DFT results

Within r2SCAN, Si with 1 Cu, 2 H and 1 extra Si added (charge state +1, configuration 165933) is found to have a relative energy (starting structure = 0) of -2.20 eV.